| formula | space group | system | theory | remark | surface energy per unit area [J/m^2] |
|---|---|---|---|---|---|
| Heusler Co2MnGa | - | (110) face, t_film = 4.0 Å | DFT (r2SCAN) | doubtful: it includes the strain energy of another functional's geometry | 2.09 |
| Be2Zn3Se5 | R3m, No. 160 | (11-20) face, t_film = 3.8 Å | r2SCAN+SOC | doubtful: it includes the strain energy of another functional's geometry | 0.31 |
| Zr2Se | P6_3/mmc, No. 194 | (11-20) face, t_film = 6.9 Å | r2SCAN+SOC | doubtful: it includes the strain energy of another functional's geometry | 1.58 |
| V5Cr4Zn | P4/mmm, No. 123 | (101) face, t_film = 8.6 Å | DFT (r2SCAN) | - | 3.11 |